With r²SCAN, we obtain for Al at a substitutional site paired with S at a substitutional site (Al_Si–S_Si) in diamond cubic silicon in Fd-3m (net magnetization 0 μB (q = +1), 1 μB (q = 0)) a ΔQ (+1/0) of 1.72 amu^½ Å and a largest atom displacement on changing charge state, +1/0 of 0.19 Å.
With HSE, we obtain for Mg on Al's site next to interstitial H in wurtzite AlN in P63mc (net spin 1 μB at charge -1 and 0 μB at charge -2) (remark: one charge is never the lowest (negative U); the pair isn't bound at some charges) a ΔQ (-1/-2) of 1.49 amu^½ Å and a largest atom displacement on changing charge state, -1/-2 of 0.30 Å.
Calculations on La on Hf's site next to Zr on Hf's site in monoclinic HfO2 in P21/c (net spin 1 μB at charge 0 and 0 μB at charge -1) with HISS yield a ΔQ (0/-1) of 3.61 amu^½ Å and a largest atom displacement on changing charge state, 0/-1 of 0.25 Å.
Calculations on O-site Se (Se_O) in monoclinic zirconium dioxide (at the O site with 3 Zr neighbors (average distance 2.09 Å), spin moment 0 μB in the +2 charge state and 1 μB in the +1 charge state, with the +2 charge state in a metastable structure) with HISS (remark: it has rearranged away from the named sites; one charge is never the lowest (negative U)) yield a ΔQ (+2/+1) of 4.52 amu^½ Å and a largest atom displacement on changing charge state, +2/+1 of 0.38 Å.
With r²SCAN, we obtain for Si-site Hf paired with Si-site Mg (Hf_Si–Mg_Si) in beta-silicon nitride (M_tot = 1 μ_B at q = +1, M_tot = 0 μ_B at q = 0, metastable state at q = 0) (remark: one charge would lose its carrier to a band; depends on the cell's size) a ΔQ (+1/0) of 0.42 amu^½ Å and a largest atom displacement on changing charge state, +1/0 of 0.04 Å.
Calculations on H_i close to the Ge(001)–HfO2 boundary (3.9 Å deep in the Ge from interface 1, upper Ge(001) surface facing HfO2, bonds to 1 Ge at charge +1 vs. 1 Ge at charge -1) with HSE (remark: one site in one model; a metastable level; its depth differs with its charge; this method missed its lab check; includes rebonding) yield a ΔQ (0/-1) of 19.8 amu^½ Å.
Calculations on a vacant O site paired with a vacant Zr site (Va_O–Va_Zr) in ordered Hf0.5Zr0.5O2 in Pc (O site, 1 Hf + 2 Zr neighbours at a mean 2.11 Å, net moment 0 μB at charge 0 and 1 μB at charge -1) with r²SCAN (remark: one charge is never the lowest (negative U)) yield a ΔQ (0/-1) of 3.76 amu^½ Å and a largest atom displacement on changing charge state, 0/-1 of 0.47 Å.
With HSE, we obtain for an O vacancy near the interface of amorphous SiO2 on β-Ga2O3(-201) (1.0 Å into the β-Ga2O3 from interface 1, at a site bonded to 3 Ga + 1 Si) (remark: one site in one model; not converged with the cell's size; this method missed its lab check; includes rebonding) a ΔQ (+2/0) of 12.0 amu^½ Å.
With HSE, we obtain for hydrogen interstitial close to the amorphous Al2O3/amorphous SiO2 interface (3.6 Å from interface 1 in a-SiO2, bonded to 1 O for q = +1 and to 1 Si for q = -1) (remark: one site in one model; its depth differs with its charge; this method missed its lab check; includes rebonding) a ΔQ (+1/-1) of 9.4 amu^½ Å.
With r²SCAN, we obtain for Ga-site Ni (Ni_Ga) in zinc-blende gallium phosphide (net magnetization 3 μB (q = 0), 2 μB (q = -1)) a ΔQ (0/-1) of 1.79 amu^½ Å and a largest atom displacement on changing charge state, 0/-1 of 0.11 Å.
Calculations on O-site C paired with a K interstitial (C_O–K_i) in alpha-quartz silica (M_tot = 2 μ_B at q = +1, M_tot = 1 μ_B at q = 0, metastable state at q = +1) with HSE yield a ΔQ (+1/0) of 8.18 amu^½ Å and a largest atom displacement on changing charge state, +1/0 of 1.14 Å.
With r²SCAN, we obtain for a Ni interstitial (Ni_i) in α-aluminum oxide in R-3c (net magnetization 1 μB (q = +3), 2 μB (q = +2)) a ΔQ (+3/+2) of 1.33 amu^½ Å and a largest atom displacement on changing charge state, +3/+2 of 0.12 Å.
With r²SCAN, we obtain for C-site B paired with a vacant Si site (B_C–Va_Si) in 4H-silicon carbide in P63mc (Si on h and C on k, m = 1 μB at charge 0, m = 2 μB at charge -1, q = 0 in a metastable configuration) (remark: the same atoms are lower as another defect; may be a broken-symmetry spin state) a ΔQ (0/-1) of 0.77 amu^½ Å and a largest atom displacement on changing charge state, 0/-1 of 0.14 Å.